Q: What does HSE give for H on O's site in Si2ON2 (Cmc21) (remark: further charges may be stable)?
A: The (+/−) transition level above the valence band is 3.74 eV and the (+/−) transition level below the conduction band is 2.85 eV.

Q: What does HSE give for Cl on S's site in rock-salt BaS (Fm-3m)?
A: The (+/0) donor level above the valence band is 3.08 eV and the (+/0) donor level below the conduction band is 0.04 eV.